Calculated properties

- hydroxylated (-111) facet of m-HfO₂ bearing 2.3 terminal and 2.3 bridging OH groups plus 2.3 adsorbed H₂O per nm², Si atom (bonded to 3 C and Cl) of intact adsorbed SiMe3Cl, 0.76 nm⁻² coverage: r²SCAN ΔSCF on r²SCAN+rVV10 geometries (remark: its lab check passed, but had no case like this) Si 2p3/2 BE (vs. E_vac of the adsorbate-free surface, one-point calibration to experiment) 106.55 eV
- dried a-SiO₂ with strained, exposed Si atoms and 1.4 free OH groups per nm², surface Si atom (bonded to 4 O, and to O of the adsorbate; 1.5 Å below the adsorbate-free surface's top heavy atom) beside intact adsorbed Si(OEt)4, 0.69 nm⁻² coverage: PBEsol ΔSCF on r²SCAN+rVV10 geometries (remark: its lab check passed, but had no case like this; one small patch, and a learned potential made the glass; the surface is metastable, as it has a lower form; at best metastable, as a reacted form is lower) Si 2p3/2 BE (vs. E_vac of the adsorbate-free surface, one-point calibration to experiment) 109.16 eV, Si 2p3/2 binding energy shift relative to the substrate peak 0.59 eV
- bare (0001) β-Si₃N₄, surface Si atom (bonded to 3 N, and to C of the adsorbate; 0.2 Å below the adsorbate-free surface's top heavy atom) beside intact adsorbed dicobalt hexacarbonyl tert-butylacetylene, 0.67 nm⁻² coverage: HSE06 ΔSCF on r²SCAN+rVV10 geometries (remark: its lab check passed, but had no case like this; the surface is metastable, as it has a lower form; partly dissociated, with a bond stretched by over 18%; at best metastable, as a reacted form is lower; a bond of the surface opens) Si 2p3/2 BE (vs. E_vac of the adsorbate-free surface, one-point calibration to experiment) 106.59 eV, Si 2p3/2 binding energy shift relative to the substrate peak -0.22 eV
- adsorbate-free (100) surface of Si₀.₅Ge₀.₅ with p(2×2)-ordered tilted dimers, surface Si atom (bonded to Si and 2 Ge, and to As of the adsorbate; 0.7 Å below the adsorbate-free surface's top heavy atom) beside intact adsorbed AsH3, 0.82 nm⁻² coverage: PBEsol ΔSCF on r²SCAN+rVV10 geometries (remark: its lab check passed, but had no case like this; one random arrangement of the alloy; at best metastable, as a reacted form is lower) Si 2p3/2 BE (vs. E_vac of the adsorbate-free surface, one-point calibration to experiment) 104.76 eV, Si 2p3/2 binding energy shift relative to the substrate peak 0.47 eV
- Si(100)-(2×1) slab with one OH at the same end of every dimer in a row and one H at the opposite end, surface Si atom (bonded to H and 2 Si, and to O of the adsorbate; 1.5 Å below the adsorbate-free surface's top heavy atom) beside reacted SO2 (inserted into a surface Si-Si bond), 0.85 nm⁻² coverage: PBEsol ΔSCF on r²SCAN+rVV10 geometries (remark: its lab check passed, but had no case like this; the surface is metastable, as it has a lower form; other products may be lower) Si 2p3/2 BE (vs. E_vac of the adsorbate-free surface, one-point calibration to experiment) 104.70 eV, Si 2p3/2 binding energy shift relative to the substrate peak 0.99 eV
- clean (111)-oriented Cu₂O surface, Si atom (in C6H16NSi; bonded to 2 H and N, and to O and Cu of the surface) of reacted SiH3(NiPr2) (split into C6H16NSi (on Cu and O) and H (on Cu)), 0.81 nm⁻² coverage: HSE06 ΔSCF on r²SCAN+rVV10 geometries (remark: its lab check passed, but had no case like this; another termination may be more stable; the surface is metastable, as it has a lower form; includes a rearrangement of the slab; other products may be lower) Si 2p3/2 BE (vs. E_vac of the adsorbate-free surface, one-point calibration to experiment) 106.88 eV
- bare (010) surface of NiSi (space group Pnma, b < a and b < c), surface Si atom (bonded to H, 4 Ni and Si; 0.2 Å above the adsorbate-free surface's top heavy atom) beside reacted BuSH (split into C4H9S (on Si) and H (on Si)), 0.89 nm⁻² coverage: r²SCAN ΔSCF on r²SCAN+rVV10 geometries (remark: its lab check passed, but had no case like this; the thin slab distorts; the surface is metastable, as it has a lower form; other products may be lower) Si 2p3/2 binding energy (referenced to the Fermi level, calibrated to one measured line) 99.14 eV, Si 2p3/2 binding energy shift relative to the substrate peak -0.42 eV, initial-state part of BE(Si 2p3/2) − BE(substrate Si 2p3/2) -0.53 eV, final-state component of the Si 2p3/2 CLS (referenced to the substrate line) 0.11 eV
- bare CoSi2(111), ending in a Si-Co-Si trilayer, surface Si atom (bonded to 3 Co and 3 Si, and to Cl of the adsorbate; 0.1 Å below the adsorbate-free surface's top heavy atom; one of 2 alike) beside reacted NbCl5 (split into Cl3Nb (on Co and Si) and 2 × Cl (on Si)), coverage 0.91 per nm²: r²SCAN ΔSCF on r²SCAN+rVV10 geometries (remark: its lab check passed, but had no case like this; other products may be lower) Si 2p3/2 binding energy (referenced to the Fermi level, calibrated to one measured line) 99.73 eV, Si 2p3/2 binding energy shift relative to the substrate peak 0.34 eV, initial-state part of BE(Si 2p3/2) − BE(substrate Si 2p3/2) 0.33 eV, final-state component of the Si 2p3/2 CLS (referenced to the substrate line) 0.01 eV